DFT results

DD-r²SCANH with spin-orbit coupling predicts that LiInS2 (lithium indium sulfide) [#141] has a DD-r²SCANH E_g(min. direct) − E_g(fundamental) of 0.63 eV.
DD-r²SCANH with spin-orbit coupling gives BaTa2O6 (barium metatantalate) [#51] a DD-r²SCANH E_g(min. direct) − E_g(fundamental) of 0.56 eV.
DD-r²SCANH gives NaAlO2 [Cm] a DD-r²SCANH E_g(min. direct) − E_g(fundamental) of 0.13 eV.
DD-r²SCANH with spin-orbit coupling predicts that ordered Sn0.875Ge1.125O3 [#146] has a DD-r²SCANH E_g(min. direct) − E_g(fundamental) of 0.45 eV.
DD-r²SCANH gives calcite-type aluminum orthoborate a DD-r²SCANH E_g(min. direct) − E_g(fundamental) of 0.11 eV.
DD-r²SCANH with spin-orbit coupling gives LiPa2TaO8 [#111] a DD-r²SCANH E_g(min. direct) − E_g(fundamental) of 0.05 eV.
DD-r²SCANH with spin-orbit coupling predicts that CaUO4 [R-3m] has a DD-r²SCANH E_g(min. direct) − E_g(fundamental) of 0.29 eV.
DD-r²SCANH with spin-orbit coupling gives TlGaF4 [#140] a DD-r²SCANH E_g(min. direct) − E_g(fundamental) of 0.00 eV.
DD-r²SCANH with spin-orbit coupling predicts that Li2CuAs [#216] has a DD-r²SCANH E_g(min. direct) − E_g(fundamental) of 0.00 eV.
DD-r²SCANH with spin-orbit coupling gives Os4ZnAl6Si [#1] a DD-r²SCANH E_g(min. direct) − E_g(fundamental) of 0.16 eV.
DD-r²SCANH with spin-orbit coupling predicts that YCuTh2O5Se [#129] has a DD-r²SCANH E_g(min. direct) − E_g(fundamental) of 0.00 eV.
DD-r²SCANH with spin-orbit coupling gives SrSnF6 [#148] a DD-r²SCANH E_g(min. direct) − E_g(fundamental) of 0.03 eV.
DD-r²SCANH with spin-orbit coupling gives Ra2ZnTeO6 [#186] a DD-r²SCANH E_g(min. direct) − E_g(fundamental) of 0.00 eV.
DD-r²SCANH with spin-orbit coupling gives RuInSi2P5 [#1] a DD-r²SCANH E_g(min. direct) − E_g(fundamental) of 0.16 eV.
DD-r²SCANH with spin-orbit coupling predicts that K3TlNbO3F3 [Aem2] has a DD-r²SCANH E_g(min. direct) − E_g(fundamental) of 0.00 eV.
DD-r²SCANH with spin-orbit coupling predicts that WSi2P4 [#160] has a DD-r²SCANH E_g(min. direct) − E_g(fundamental) of 0.00 eV.
DD-r²SCANH with spin-orbit coupling predicts that CdAl2SnAs4 [I-4] has a DD-r²SCANH E_g(min. direct) − E_g(fundamental) of 0.00 eV.
DD-r²SCANH gives Ca2Al6O11 [#136] a DD-r²SCANH E_g(min. direct) − E_g(fundamental) of 0.00 eV.
DD-r²SCANH predicts that Li2CaMgAl2N4 [#4] has a DD-r²SCANH E_g(min. direct) − E_g(fundamental) of 0.00 eV.
DD-r²SCANH with spin-orbit coupling predicts that Na3Mg4CdOF11 [#6] has a DD-r²SCANH E_g(min. direct) − E_g(fundamental) of 0.01 eV.
DD-r²SCANH with spin-orbit coupling predicts that InGeAsO6 [#149] has a DD-r²SCANH E_g(min. direct) − E_g(fundamental) of 0.13 eV.
DD-r²SCANH predicts that B3ON2F [#9] has a DD-r²SCANH E_g(min. direct) − E_g(fundamental) of 0.00 eV.
DD-r²SCANH gives A-type dysprosium(III) oxide (remark: 4f levels left out) a DD-r²SCANH E_g(min. direct) − E_g(fundamental) of 0.32 eV.
DD-r²SCANH gives chalcopyrite BeCN2 [I-42d] a DD-r²SCANH E_g(min. direct) − E_g(fundamental) of 0.00 eV.
DD-r²SCANH with spin-orbit coupling gives CaLaAl3O7 [#4] a DD-r²SCANH E_g(min. direct) − E_g(fundamental) of 0.17 eV.
DD-r²SCANH with spin-orbit coupling predicts that LiInO2 (lithium indium oxide) [#62] has a DD-r²SCANH E_g(min. direct) − E_g(fundamental) of 0.01 eV.
DD-r²SCANH with spin-orbit coupling gives Ca2CuGa3P4 [#160] a DD-r²SCANH E_g(min. direct) − E_g(fundamental) of 0.48 eV.
DD-r²SCANH with spin-orbit coupling predicts that Mg2SnSiAs4 [I-4] has a DD-r²SCANH E_g(min. direct) − E_g(fundamental) of 0.00 eV.
DD-r²SCANH with spin-orbit coupling predicts that WO3 (tungstic oxide) [#161] has a DD-r²SCANH E_g(min. direct) − E_g(fundamental) of 0.04 eV.
DD-r²SCANH with spin-orbit coupling gives Ti2Co2GeTe [#122] a DD-r²SCANH E_g(min. direct) − E_g(fundamental) of 0.00 eV.
DD-r²SCANH with spin-orbit coupling predicts that Lu2HfO4S [#166] has a DD-r²SCANH E_g(min. direct) − E_g(fundamental) of 0.00 eV.
DD-r²SCANH predicts that orthorhombic perovskite neodymium cobaltate (remark: 4f levels left out) has a DD-r²SCANH E_g(min. direct) − E_g(fundamental) of 0.00 eV.